Calculated properties

interstitial C near the interface of SiO2 on the polar faces of 4H-SiC (model 3), 5.0 Å into the amorphous SiO2 from interface 2, the C face, (000-1), of 4H-SiC against SiO2, bonded to 1 O + 1 Si at charge +2, bonded to 1 O + 2 Si at charge -2 by TASK (remark: one site in one model; a metastable level in HSE06; includes a wider rearrangement of the stack; not converged with the cell's size; the same calculation in HSE06 missed its lab check) => Fermi level above the 4H-SiC VBM at which charge states +2 and +1 have equal formation energy 0.02 eV